ordered Cd0.25Hg0.75O (Pm, monoclinic) was studied in rVV10, where its average distance between Hg and its 2 nearest neighbours equals 2.102 angstrom and its average distance between Cd and its 2 nearest neighbours equals 2.172 angstrom.
Within PBEsol, Mg3CdHg2S6 (C2/m, monoclinic) is found to have an average distance between Hg and its 2 nearest neighbours of 2.307 angstrom and an average distance between Cd and its 2 nearest neighbours of 2.306 angstrom.